Calculated properties

- NiAs-type ScTe: DFT-PBEsol logarithmic average phonon frequency ω_log with spin-orbit coupling 13.1 meV, clean-limit London penetration depth with spin-orbit coupling 72 nm, coherence length ξ of the defect-free superconductor with spin-orbit interaction 3316 nm, product λ⟨ω²⟩ of EPC constant and mean square phonon frequency (SOC included) 107 meV²